DFT results

Cu2PS4 in I-42m, (100) surface plane, 13.3 Å slab / r2SCAN meta-GGA / theoretical band gap 0.00 eV